Computed values

r²SCAN+rVV10 gives B(11-20) with a KMgH₃(110) overlayer, fit 2 a work of separation of 2.16 J/m², a shortest distance across of 1.20 Å and an interface dipole of 0.00791 eV.
r²SCAN+rVV10 gives Sc(0001) on LaScO3(001) (orthorhombic perovskite structure) (remark: this method failed a lab check: a work of adhesion's change between two substrates) a work of separation of 2.13 J/m², a work of adhesion (at most twice the metal's surface energy) of 2.13 J/m² and a contact angle of 64.9 degrees.
r²SCAN+rVV10 gives Y₂BiO₂(001) with a Ca(100) overlayer, fit 2 a work of separation of 2.54 J/m², a shortest distance across of 3.21 Å and a contact potential of -2.42 eV.
r²SCAN+rVV10 predicts that GdAlO₃(001) with a ZrW₂(110) overlayer (remark: this method failed a lab check: work of separation) has a work of separation of 2.68 J/m².
r²SCAN+rVV10 predicts that RuB₂(110) with a Co₂FeGa(110) overlayer has a work of separation of 4.18 J/m², a shortest distance across of 2.12 Å and a contact potential of -0.685 eV.
r²SCAN+rVV10 gives Pb(111) with a NiSb(10-10) overlayer a work of separation of 1.14 J/m², a shortest distance across of 2.77 Å and a contact potential of 1.04 eV.
r²SCAN+rVV10 predicts that Zr(0001) bonded to CaF₂(111) (remark: this method failed a lab check: a work of adhesion's change between two substrates) has a work of separation of 0.790 J/m², a work of adhesion (at most twice the metal's surface energy) of 0.789 J/m² and a contact angle of 127 degrees.
r²SCAN+rVV10 gives rhombohedral Al₂O₃(11-23) with a CdP₂(100) overlayer a work of separation of 0.979 J/m², a shortest distance across of 2.24 Å and an interface dipole of 0.370 eV.
r²SCAN+rVV10 gives InP(110) with a SnSe(010) [Cmcm] overlayer, fit 2 a work of separation of 0.445 J/m², a shortest distance across of 2.87 Å and an interface dipole of -0.420 eV.
r²SCAN+rVV10 gives ZrCoBi(110) with an YF₃(010) overlayer a work of separation of 0.688 J/m², a shortest distance across of 2.25 Å and an interface dipole of -0.396 eV.
r²SCAN+rVV10 gives Zn₂SnO₄(001) [spinel (100)] with a NbO(100) overlayer (remark: this method failed a lab check: work of separation) a work of separation of 3.34 J/m².
r²SCAN+rVV10 predicts that P63/mmc Mg(10-10) on P-3m1 BaMg2As2(10-11) (remark: this method failed a lab check: work of separation) has a work of separation of 0.692 J/m².